Computed values

At the rev-vdW-DF2 level, the reaction Ti(CH3)2Cp2(g) + 2 SiCl4(g) + 8 H2(g) → TiSi2(s) + 6 C2H4(g) + 8 HCl(g) (remark: this method missed its lab check, putting depositions too far uphill) shows an electronic reaction energy of 6.91 eV, a reaction free energy with each gas at 1 bar (200 °C) of 4.30 eV, a reaction free energy with each gas at 1 bar (300 °C) of 3.66 eV and a reaction free energy with each gas at 1 bar (400 °C) of 3.05 eV. At the r2SCAN+rVV10//rev-vdW-DF2 level, the reaction CoSi(s) + SiH4(g) → CoSi2(s) + 2 H2(g) (remark: not checked against measurements) shows an electronic reaction energy of -0.43 eV, a reaction free energy with each gas at 1 bar (200 °C) of -0.95 eV, a reaction free energy with each gas at 1 bar (300 °C) of -1.04 eV and a reaction free energy with each gas at 1 bar (400 °C) of -1.14 eV. According to rev-vdW-DF2, the net reaction RhCl(PF3)2(g) + 2Al(CH3)3(g) = RhAl(s) + Al(CH3)2Cl(g) + 2PF3(g) + 4CH3(g) (remark: this method missed its lab check, putting depositions too far uphill) has an electronic reaction energy of 3.71 eV, a reaction free energy with each gas at 1 bar (200 °C) of 0.69 eV, a reaction free energy with each gas at 1 bar (300 °C) of 0.15 eV and a reaction free energy with each gas at 1 bar (400 °C) of -0.37 eV. At the r2SCAN+rVV10//rev-vdW-DF2 level, the deposition of CoSi2(s) from Co(CO)4(g) and 2/3 Si3H8(g), releasing 4 CO(g) and 8/3 H2(g) (remark: this method missed its lab check, putting depositions too far uphill) shows an electronic reaction energy of 0.71 eV, a reaction free energy with each gas at 1 bar (200 °C) of -2.32 eV, a reaction free energy with each gas at 1 bar (300 °C) of -2.89 eV and a reaction free energy with each gas at 1 bar (400 °C) of -3.45 eV.